Computed values

r²SCAN predicts that LiVSi2O6 clinopyroxene(110) surface [C2/c] (12.5 Å film) has a net magnetization of 0.20 μB per atom.
PBEsol gives FeRhPd(100) surface [P4/nmm] (5.4 Å film) a net magnetization of 1.32 μB per atom.
LDA gives VOF(001) surface [Pnma] (10.3 Å film) a net magnetization of 0.67 μB per atom.
r²SCAN predicts that orthorhombic YFeO3(100) surface [Pnma] (5.5 Å film) has a net magnetization of 0.79 μB per atom.